Within optB88-vdW, Al [Cmcm] is found to have an average DOS within approximately ±0.2 eV of the Fermi level of 0.400 states/eV per atom and a mean magnitude of the group velocity on the Fermi surface of 12.42 10⁵ m/s.
K₂CdCl₄ [C2/m] was studied in LAK (remark: doubtful: it includes the strain energy of another functional's geometry), where its enthalpy of formation equals -2.0 eV/atom.
KBiSTe [R3m] was studied in DFT-r2SCAN, where its enthalpy of formation equals -0.8 eV/atom.
Within DFT-r2SCAN, Sr₃NF₃ [P2₁/m] (remark: doubtful) is found to have a directional harmonic mean hole mass ⟨1/mh*⟩⁻¹ of 4.774 m0.
Hg3MgS4 [P-43m] was studied in rSCAN, where its calculated electronic band gap equals 0.8 eV.
Within DFT-r2SCAN, Mg₂SiO₄ [P-3m1] (+3% biaxial strain in the (0001) plane, other dimensions held) is found to have a static dielectric constant ε0 of 10. In experiments on unstrained Mg2SiO4 (forsterite, Pnma), the static permittivity is 6.22 (298 K, at 1 MHz).
Within r²SCAN+D3(BJ), NiAs-type AlAs [P63/mmc] (remark: doubtful: it includes the strain energy of another functional's geometry) is found to have a total energy per atom referenced to the zinc-blende (B3) structure of 284.5 meV/atom.
Within SCAN+rVV10, Sc3InN4 [Pmmm] (+1.2% biaxial strain in the (010) plane) is found to have a strain energy of 3.931 meV/atom and a mean in-plane stress (negative in compression) of 5.026 GPa.
RhGeO₄ [Cmmm] was studied in DFT (LDA) (remark: doubtful: it includes the strain energy of another functional's geometry), where its enthalpy of formation equals -1.5 eV/atom.
LaYTa₂O₈ [C2] was studied in SG4, where its effective mass of electrons equals 1.35 m0.
PbC₂Si₅ [Cm] was studied in r²SCAN+SOC, where its volume per atom equals 16 A^3/atom.
Within PET-OMat-S (machine-learned potential), W₃VN₄ [P3m1] is found to have a lowest q = 0 optical phonon frequency ν_opt (minus sign if imaginary) of 41.37 cm⁻¹.